Computed values

HfW₂GeO₈ [P4/mmm] by SevenNet-l3i5 (machine-learned potential) => lowest ω_opt(Γ) (< 0 if imaginary) -158.9 cm⁻¹
AlBN₂ [R3m], +2% biaxial strain in the (0001) plane by r²SCAN => lowest ω_opt(Γ) (< 0 if imaginary) 314.5 cm⁻¹
Ni2CN [P4/mmm], on the lattice of V2CN by GGA-PBE => lowest ω_opt(Γ) (< 0 if imaginary) -364.9 cm⁻¹
CoAl₂ [I4/mmm] by GGA-PBE => lowest ω_opt(Γ) (< 0 if imaginary) 225.4 cm⁻¹
Cu₄NH [P-43m], +2.4% biaxial strain in the (001) plane by PBE+D3(BJ) => lowest ω_opt(Γ) (< 0 if imaginary) 45.50 cm⁻¹
CuSnP₂ [I-42d] by GGA-PBEsol => lowest ω_opt(Γ) (< 0 if imaginary) 84.49 cm⁻¹
SiGe [R-3m], -1.5% biaxial strain in the (11-20) plane by MACE-MPA-0 (machine-learned potential) => lowest ω_opt(Γ) (< 0 if imaginary) 81.81 cm⁻¹
Au₂CuSn₃ [C2/m] by BLYP => lowest ω_opt(Γ) (< 0 if imaginary) 31.84 cm⁻¹
YAlO3 [I4/mcm] by SevenNet-0+D3(BJ) (machine-learned potential) => lowest ω_opt(Γ) (< 0 if imaginary) -153.9 cm⁻¹
YScInN₃ [Imm2] by GGA-PBEsol => lowest ω_opt(Γ) (< 0 if imaginary) 119.8 cm⁻¹, average electronic part of the relative permittivity 9.530, n_avg (long-wavelength limit, mean over directions) 3.087
GeSe₂ [P-3m1] by rev-vdW-DF2 => lowest ω_opt(Γ) (< 0 if imaginary) 107.0 cm⁻¹
Ge₂Si [I-4m2], -1% biaxial strain in the (110) plane by Tersoff (force field) => lowest ω_opt(Γ) (< 0 if imaginary) 135.3 cm⁻¹